Simulation summary

r²SCAN gives Mo₃P₅ (P6̄m2) a volume of 15.9 A^3/atom.